We ran a mean-field microkinetic model on r2SCAN+rVV10//rev-vdW-DF2 (worse than guessing on published processes) on thermal ALD of iridium films on Ir(111) from IrCl3, with B2H6 as the second reactant (doses: 10 Pa for 2 s then 100 Pa for 10 s, with 5 s purges) (remark: this model missed its lab check; saturation is unsure, as dense layers rebuild the surface) and found that its T$_{min}$ of the ALD window (scan range 50–400 °C) is 125 °C and its maximum ALD window temperature in a 50–400 °C scan is 325 °C.

When thermal ALD of Rh on Rh(211) from [RhCl(PF3)2]2, then O2, then H2 (doses: 10 Pa for 2 s then 100 Pa for 10 s then 100 Pa for 10 s, with 5 s purges) is calculated with a mean-field microkinetic model on r2SCAN+rVV10//rev-vdW-DF2 (worse than guessing on published processes) (remark: this model missed its lab check; every site acts as a step edge in the model; saturation is unsure, as dense layers rebuild the surface; the slab's lower magnetic state isn't used), the T$_{min}$ of the ALD window (scan range 50–400 °C) is 50 °C and the maximum ALD window temperature in a 50–400 °C scan is 400 °C.

We ran a mean-field microkinetic model on rev-vdW-DF2 (worse than guessing on published processes) on RuO$_{4}$ + CH$_{3}$CH$_{2}$I + H$_{2}$ thermal ALD of Ru on an Ru(0001) substrate, reactants dosed in the order listed (doses: 10 Pa for 2 s then 100 Pa for 10 s then 100 Pa for 10 s, with 5 s purges) (remark: this model missed its lab check; the precursor may go on decomposing, so the real window may end far lower; the film may be impure) and found that its T$_{min}$ of the ALD window (scan range 50–400 °C) is 150 °C and its maximum ALD window temperature in a 50–400 °C scan is 400 °C.

We ran a mean-field microkinetic model on r2SCAN+rVV10//rev-vdW-DF2 (worse than guessing on published processes) on Mo(C$_{6}$H$_{6}$)$_{2}$ + O$_{3}$ + H$_{2}$ thermal ALD of Mo on an Mo(321) substrate, reactants dosed in the order listed (doses: 10 Pa for 2 s then 100 Pa for 10 s then 100 Pa for 10 s, with 5 s purges) (remark: this model missed its lab check; every site acts as a step edge in the model; the precursor already loosens a ligand as it lands; the model has no sink for the precursor's carbon, so any that stays limits growth; saturation is unsure, as dense layers rebuild the surface; near this end, the lack of growth may be false, as a ligand can't leave in the model) and found that its T$_{min}$ of the ALD window (scan range 50–400 °C) is 400 °C.